{"formula": "hydroxylated monoclinic HfO2(-111), with 2.3 terminal OH and 2.3 bridging OH per nm²", "case": "surface Hf atom (bonded to 6 O; 2.1 Å below the adsorbate-free surface's top heavy atom) beside the adsorbed product of the step O-H* + (O)2Hf(NMe2)2* → (O)3Hf(NMe2)* + HNMe2 (earlier: Hf(NMe2)4 binds at O-H and loses NMe2 as HNMe2, then the grafted group loses NMe2 as HNMe2 to another O-H), coverage 0.76 per nm²", "xc": "HSE06 ΔSCF on r2SCAN+rVV10 geometries", "remark": "its lab check passed, but had no case like this; its calibration, in a metal, may not carry over; the product may have lower forms; less sure for a transition metal in a compound", "Hf 4f7/2 XPS peak position on a binding-energy scale zeroed at the adsorbate-free surface's vacuum level and calibrated with one measured line [eV]": 21.30}
{"formula": "SiO2(101) (α-cristobalite, single SiOH: 4.9 nm⁻²)", "case": "Hf atom (in C9H17HfN2; bonded to 2 N and 5 C, and to O of the surface) of the adsorbed product of the step O-H* + HfCp(NMe2)3 → O-Hf(C5H5)(NMe2)2* + HNMe2, coverage 0.61 per nm²", "xc": "HSE06 ΔSCF on r2SCAN+rVV10 geometries", "remark": "its lab check passed, but had no case like this; its calibration, in a metal, may not carry over; the product may have lower forms; less sure for a transition metal in a compound", "Hf 4f7/2 XPS peak position on a binding-energy scale zeroed at the adsorbate-free surface's vacuum level and calibrated with one measured line [eV]": 21.27}